DFT results

gaseous BI (name: boron monoiodide) was studied in ωB97X-D3(BJ), where its r(B-I) equals 2.118 Å.